Q: What does WC give for LaCu<sub>2</sub>GaGe (I4mm) (on the lattice of LaRh2GaGe)?
A: The density of states within about 0.2 eV of the Fermi level is 0.388 states/eV per atom.